First-principles data

Task: estimate the r2SCAN+rVV10 result for the band of the Si-O stretch of OH bonded to Si (the lower in wavenumber of 2 such; one mode per cell) at the reacting site before the step O-Hf(C5H5)(NMe2)2* → O-HfH(C5H5)(NMe2)* + MeN=CH2 (earlier: HfCp(NMe2)3 binds at O-H and loses NMe2 as HNMe2) on α-cristobalite SiO$_{2}$(101) surface with 4.9 single silanol groups per nm² (computational cell 1.6 nm² in area) (remark: not checked against measurements).
Answer: out-of-plane IR intensity per cell 29 km/mol

Q: What does DFT (PBEsol) give for the band of the wag of H bonded to Ru and Si (one mode per cell) at the reacting site after the step Si-H* + Ru(EtCp)(dmpd) → Si-Ru(EtCp)* + Hdmpd (dmpd = 2,4-dimethylpentadienyl) on Si(100)-(2×1), with one H on each dimer atom (1.2 nm² cell) (remark: not checked against measurements; the product may have lower forms; rough, from few k-points)?
A: The total in-plane IR intensity per cell (both components added) is 34 km/mol.